Relaxed structures from a DFT study of As on In's site in InP (F-43m)

They can include metastable forms and reference structures, such as a clean host or a free molecule. Learned potentials proposed many of the starting structures, and made any amorphous part.

A periodic cell (AsIn107P108), relaxed in HSE06:
216
Lattice="0 0 17.7201 0 17.7203 0 -17.7203 0 0" pbc="T T T"
In -11.812 0.001 -0.001
In -2.95 2.948 0.003
In -8.857 2.952 0
In -11.812 5.907 -0.001
In -5.905 5.904 0
In 0 5.907 -0.001
In -14.766 8.861 -0.001
In -8.86 8.859 -0.001
In -2.954 8.859 -0.001
In -11.814 11.813 -0.001
In -8.861 14.767 -0.001
In -2.943 14.752 0.01
In -17.705 17.71 0.009
In -5.901 17.717 0.003
P -16.241 1.482 1.478
P -10.336 1.477 1.476
P -4.419 1.466 1.482
P -13.289 4.431 1.476
P -7.38 4.427 1.477
P -1.477 4.431 1.476
P -16.243 7.384 1.476
P -10.336 7.383 1.477
P -4.431 7.383 1.476
P -13.293 10.34 1.476
P -7.384 10.335 1.476
P -1.477 10.336 1.476
P -16.252 13.299 1.458
P -10.337 13.29 1.475
P -4.435 13.288 1.478
P -13.29 16.244 1.476
P -7.384 16.243 1.476
P -1.446 16.213 1.506
In -14.776 11.822 2.946
In -14.76 0.008 2.951
In -8.861 0 2.953
In -5.902 2.949 2.953
In -11.81 2.957 2.954
In 0.001 2.958 2.954
In -14.766 5.908 2.952
In -8.859 5.905 2.953
In -2.954 5.907 2.953
In -11.815 8.861 2.951
In -5.91 8.856 2.954
In -0.001 8.859 2.952
In -8.861 11.813 2.952
In -2.962 11.807 2.951
As -17.712 14.759 2.96
In -11.812 14.768 2.952
In -5.911 14.766 2.954
In -2.943 17.71 2.968
P -13.285 1.482 4.431
P -7.384 1.477 4.43
P -1.474 1.481 4.432
P -16.242 4.432 4.431
P -10.336 4.433 4.431
P -4.43 4.431 4.43
P -13.292 7.386 4.429
P -7.386 7.382 4.431
P -1.477 7.384 4.43
P -16.249 10.343 4.425
P -10.339 10.339 4.429
P -4.436 10.332 4.431
P -13.296 13.295 4.425
P -7.385 13.289 4.431
P -1.496 13.297 4.421
P -10.337 16.244 4.43
P -4.435 16.241 4.432
P -16.251 16.263 4.421
In -11.814 0.001 5.907
In -5.91 0.002 5.908
In -0.002 0.007 5.912
In -14.766 2.954 5.907
In -8.861 2.954 5.907
In -2.955 2.956 5.908
In -11.815 5.909 5.906
In -5.908 5.907 5.907
In 0 5.908 5.907
In -14.77 8.865 5.903
In -8.862 8.861 5.906
In -2.955 8.861 5.907
In -11.818 11.817 5.903
In -5.907 11.812 5.907
In -0.008 11.822 5.898
In -14.775 14.775 5.898
In -8.861 14.767 5.907
In -2.961 14.768 5.912
P -16.242 1.481 7.387
P -10.336 1.477 7.384
P -4.43 1.477 7.383
P -13.29 4.432 7.383
P -7.383 4.43 7.384
P -1.477 4.431 7.384
P -16.244 7.386 7.381
P -10.338 7.385 7.383
P -4.43 7.383 7.384
P -13.293 10.339 7.381
P -7.385 10.337 7.383
P -1.477 10.339 7.381
P -16.248 13.295 7.376
P -10.339 13.291 7.381
P -4.435 13.289 7.387
P -13.292 16.244 7.381
P -7.384 16.243 7.384
P -1.477 16.244 7.383
In -14.766 0.001 8.859
In -8.86 0.001 8.861
In -2.954 0 8.86
In -11.813 2.954 8.86
In -5.907 2.953 8.861
In 0.001 2.956 8.863
In -14.767 5.909 8.858
In -8.861 5.907 8.86
In -2.954 5.907 8.861
In -11.815 8.862 8.858
In -5.908 8.86 8.86
In -0.002 8.861 8.859
In -14.771 11.817 8.855
In -8.862 11.814 8.858
In -2.955 11.813 8.859
In -11.814 14.769 8.859
In -5.91 14.766 8.863
In -0.001 14.768 8.86
P -13.289 1.477 10.337
P -7.382 1.476 10.338
P -1.477 1.477 10.336
P -16.243 4.433 10.337
P -10.336 4.43 10.337
P -4.429 4.429 10.338
P -13.29 7.385 10.335
P -7.383 7.383 10.337
P -1.476 7.382 10.337
P -16.244 10.339 10.334
P -10.338 10.337 10.335
P -4.43 10.336 10.337
P -13.292 13.291 10.334
P -7.386 13.289 10.337
P -1.477 13.29 10.336
P -16.243 16.244 10.336
P -10.336 16.243 10.337
P -4.431 16.244 10.337
In -11.812 0.001 11.813
In -5.905 0 11.816
In 0 0 11.812
In -14.766 2.955 11.812
In -8.859 2.953 11.814
In -2.953 2.952 11.816
In -11.814 5.907 11.812
In -5.907 5.906 11.814
In 0 5.905 11.815
In -14.767 8.861 11.811
In -8.861 8.86 11.812
In -2.954 8.859 11.813
In -11.815 11.814 11.811
In -5.908 11.813 11.812
In -0.001 11.813 11.812
In -14.766 14.768 11.812
In -8.859 14.767 11.815
In -2.954 14.767 11.812
P -16.244 1.477 13.289
P -10.335 1.476 13.291
P -4.427 1.474 13.294
P -13.289 4.43 13.29
P -7.382 4.428 13.291
P -1.475 4.427 13.293
P -16.243 7.383 13.287
P -10.336 7.383 13.29
P -4.429 7.381 13.291
P -13.29 10.337 13.288
P -7.383 10.336 13.29
P -1.477 10.336 13.289
P -16.242 13.289 13.288
P -10.336 13.289 13.287
P -4.431 13.29 13.289
P -13.289 16.244 13.289
P -7.38 16.242 13.293
P -1.477 16.244 13.289
In -14.765 0.002 14.763
In -8.857 0 14.768
In 0 2.949 14.771
In -11.812 2.954 14.766
In -5.905 2.951 14.768
In -14.766 5.907 14.765
In -8.859 5.906 14.766
In -2.953 5.904 14.768
In -11.814 8.86 14.765
In -5.907 8.858 14.766
In 0.001 8.857 14.764
In -14.766 11.813 14.766
In -8.861 11.813 14.765
In -2.955 11.811 14.763
In -11.81 14.766 14.764
In -5.902 14.767 14.771
In 0.001 14.766 14.762
In -2.95 17.717 14.772
P -13.29 1.477 16.242
P -7.379 1.474 16.246
P -16.244 4.431 16.242
P -10.335 4.429 16.244
P -4.427 4.426 16.246
P -13.289 7.383 16.243
P -7.382 7.381 16.244
P -1.477 7.383 16.242
P -16.242 10.333 16.239
P -10.337 10.336 16.243
P -4.431 10.336 16.242
P -13.286 13.289 16.238
P -7.384 13.29 16.242
P -1.475 13.288 16.238
P -16.241 16.242 16.238
P -10.336 16.244 16.242
P -1.471 1.466 16.253
P -4.419 16.238 16.253
In -14.765 2.957 17.718
In -5.91 11.812 17.718
In -0.003 11.808 17.712
In -14.761 14.77 17.712
